formula	space group	case	functional	remark	result
CdZn3Te4	P-43m	N on Te's site	HSE06	-	transition level above valence band (0/-1) 0.08 eV; transition level below conduction band (0/-1) 1.96 eV
Cu₂CdSnTe₃S	I4̄2m	random-alloy phase	r2SCAN+rVV10	-	mean nearest neighbour distances (Cu–Te) 2.58 Å; mean nearest neighbour distances (Cu–S) 2.30 Å; mean nearest neighbour distances (Cd–Te) 2.81 Å; mean nearest neighbour distances (Cd–S) 2.58 Å; mean nearest neighbour distances (Sn–Te) 2.78 Å; mean nearest neighbour distances (Sn–S) 2.50 Å
NiAs-type AlAs	P63/mmc	(10-10) surface, ending in As over 2 Al	r2SCAN	-	work function 5.4 eV
Cu₂CdSiTe₂Se₂	Fmm2	phosphorus-on-silicon substitution	r2SCAN+rVV10 with HSE06 band edges	-	unpaired electrons (charge +1) 0.00; unpaired electrons (charge 0) 1; unpaired electrons (charge -1) 0.00
Ag₂InBS₄	I4̄	missing indium atom	r2SCAN with HSE06 band edges	-	unpaired electrons (charge +1) 0.00; unpaired electrons (charge 0) 1; unpaired electrons (charge -1) 0.00; unpaired electrons (charge -3) 0.00
ordered Mg₀.₇₅Zn₀.₂₅O	P4/mmm	missing magnesium atom, Wyckoff site 2h, x = 0.5, y = 0.5, z = 0.25	r2SCAN with HSE06 band edges	further charges may be stable	unpaired electrons (charge -1) 1; unpaired electrons (charge -2) 0.00
Ba₂SiSe₄(101̄) slab	P2₁/m	outermost layer Ba, subsurface Se, from the bulk band edges	HSE06	-	electron affinity 1.4 eV
LiCl·H₂O	Cmcm	chlorine antisite on the oxygen site	HSE06	-	transition level above valence band (+1/-1) 3.39 eV; transition level below conduction band (+1/-1) 3.56 eV
orthorhombic cadmium diphosphide	-	missing phosphorus atom, site 4a: 0.01 0.73 0.15	r2SCAN with HSE06 band edges	-	zero phonon line (hole capture at charge -1) 1.08 eV; relaxation energy (hole capture at charge -1) 0.38 eV; mean phonon energy (hole capture at charge -1) 15 meV; classical barrier to nonradiative capture (hole capture at charge -1) 0.33 eV; emission peak if radiative (hole capture at charge -1) 0.70 eV; emission width at 300 K (hole capture at charge -1) 0.33 eV
BaBi2O6	P-31m	(0001) surface, ending in half a plane of Ba over 3 O, from the bulk band edges	r2SCAN	-	electron affinity 3.4 eV
full-Heusler Fe₂TiSi	-	antimony-on-silicon substitution, in the growth environment that most promotes this defect	r2SCAN with HSE06 band edges	-	formation energy with Fermi level in mid gap 1.61 eV
γ-germanium nitride	-	arsenic-on-germanium substitution, Wyckoff 16d, x = 0.5, y = 0.5, z = 0.5, at equilibrium with the competing phases the host would decompose into	r2SCAN with HSE06 band edges	-	formation energy with Fermi level in mid gap 1.35 eV
trirutile cobalt antimonate	-	-	r2SCAN+U	-	net magnetic moment 0.0 μB per atom
sapphire (alumina)	-	complex formed by a hydrogen interstitial and a hydrogen interstitial	HSE06	a lower state of H_i–H_i(+3) may be missing	binding energy (positive if they attract) (H_i(+1) + H_i(+1) + h⁺ → H_i–H_i(+3)) 0.51 eV
LuNiGa₄(010) slab	Cmcm	outermost layer half a layer of Ga, subsurface Ga	r2SCAN	-	surface energy 1.2 J/m²
KCu₂NbSe₄	Ama2	tungsten-on-niobium substitution	HSE06	-	transition level above valence band (+1/0) 1.45 eV; transition level below conduction band (+1/0) 0.76 eV; transition level above valence band (0/-1) 2.13 eV; transition level below conduction band (0/-1) 0.08 eV
cadmoselite (cadmium selenide)	-	tantalum-on-cadmium substitution	r2SCAN+rVV10 with HSE06 band edges	further charges may be stable	zero phonon line (electron capture at charge +3) 0.94 eV; relaxation energy (electron capture at charge +3) 0.24 eV; mean phonon energy (electron capture at charge +3) 22 meV; lower bound on the Huang Rhys factor (electron capture at charge +3) 11.0; classical barrier to nonradiative capture (electron capture at charge +3) 0.50 eV; emission peak if radiative (electron capture at charge +3) 0.70 eV
TbAgAs₂(001) slab	Pnma	outermost layer As, subsurface TbAgAs	r2SCAN	-	surface energy 1.2 J/m²
trilithium heptaphosphide	P2₁2₁2₁	oxygen-on-phosphorus substitution, site 4a: 0.03 0.93 0.23	r2SCAN with HSE06 band edges	-	zero phonon line (electron capture at charge 0) 1.54 eV; relaxation energy (electron capture at charge 0) 0.55 eV; mean phonon energy (electron capture at charge 0) 30 meV; lower bound on the Huang Rhys factor (electron capture at charge 0) 18.5; classical barrier to nonradiative capture (electron capture at charge 0) 0.45 eV; emission peak if radiative (electron capture at charge 0) 0.99 eV
ordered Ga₀.₂₅Al₀.₇₅As(110) slab	P4̄3m	outermost layer Al₂As₂, subsurface GaAlAs₂, from the bulk band edges	HSE06	-	electron affinity 3.8 eV
GeSeS	P2₁/c	native sulfur interstitial	r2SCAN+rVV10 with HSE06 band edges	-	transition level above valence band (+1/0) 0.37 eV; transition level below conduction band (+1/0) 2.24 eV
diamond-cubic germanium	-	complex formed by a substitutional bismuth dopant and a substitutional phosphorus dopant	r2SCAN	-	metastable transition level above valence band (+2/+1) 0.11 eV; metastable transition level above valence band (+1/0) 0.10 eV
ErZnTl(112̄1) slab	P6₃/mmc	outermost layer half a layer of Er, subsurface ZnTl	r2SCAN	-	surface energy 1.2 J/m²
scandium fluoride(213̄0) slab	P6/mmm	outermost layer half a layer of ScF, subsurface F, from the bulk band edges	HSE06	-	electron affinity 2.9 eV